Simulation summary

Formula, Space group, Functional, Remark, ΔEf [eV/atom]
potassium aluminum telluride (KAlTe₂), Immm, PBEsol, -, -0.68
Cu2GeSSe2, Cmc21, r2SCAN+rVV10, doubtful: it includes the strain energy of another functional's geometry, -0.33
In₄AlN₃P₂, Cm, HSE06, -, -0.16
Ti₂TaW₅ intermetallic, P4₂/mmc, PET-MAD-S 1.6 (machine-learned potential), -, -0.07
VMo₃SSe₇, Pm, PET-MAD-S 1.6 (machine-learned potential), doubtful: it includes the strain energy of another functional's geometry, -0.79
SnSeO, P3m1, HSE06+D3(BJ), doubtful: it includes the strain energy of another functional's geometry, -0.80
GeSi₁₁, P31m, SOGGA11, -, 0.01
WSnSSe₂Te, P3m1, r2SCAN+rVV10, -, -0.22